First-principles data

Formula, Space group, System, Theory, Remark, "Vacancy–solute binding energy, positive for attraction [eV]"
MoP, "P-6m2, No. 187", "Be diffusion by exchange with a vacancy, substitutional on the P site, paired with V_P", optB86b-vdW on r2SCAN geometries, not checked against measurements, -0.08
TiAlN2, I41/amd, "Cd migration by the vacancy mechanism, an ordered alloy, on N's site, paired with a vacancy of N", optB86b-vdW on r2SCAN geometries, not checked against measurements, 1.15
MoC, P-6m2, "Sn migration by the vacancy mechanism, on Mo's site, paired with a vacancy of Mo", PBEsol on r2SCAN geometries, not checked against measurements; the host rearranges differently round the pair and the lone vacancy, 1.29
Nb4N3, I4/mmm, "Mg migration by the vacancy mechanism, on Nb's site, paired with a vacancy of Nb", RPBE on r2SCAN geometries, not checked against measurements, 0.09